Calculated properties

crystal, case, functional, remark, quadrupole coupling C_Q of ⁷¹Ga [MHz]
glassy InGaZnO₄, "Ga atom (bonded to 4 O; 2.50 Å from the defect) at interstitial H (charge -1; as a hydroxyl; nearest metals Ga at 2.5 Å, In at 2.7 Å, In at 2.9 Å, In at 2.9 Å and Zn at 3.0 Å)", LAK on r2SCAN geometries, "such values missed their lab check; a learned potential made the glass; it may ionize in a larger cell; metals trap two of the electrons, and in HSE06 such forms are almost never as stable as charge +1; includes a lasting rearrangement of the glass", -23.2